First-principles data

rhombohedral titanium(II) sulfide (#166) | GGA-PBEsol (remark: doubtful: it includes the strain energy of another functional's geometry) | formation enthalpy -1.50 eV/atom; vs observed: TiS (hexagonal, P63/mmc): formation enthalpy -269 kJ/mol, or -1.39 eV/atom (298 K)
C15 CaNi2 (Fd-3m) | TPSS | electronic density of states near the Fermi level (within about 0.2 eV) 0.878 states/eV per atom
trigonal LaCd2Ge2 (#164) | PET-OMat-S (machine-learned potential) | formation enthalpy -0.37 eV/atom
tetragonal LaRu2As2 (#139) | r²SCAN | electronic density of states near the Fermi level (within about 0.2 eV) 0.481 states/eV per atom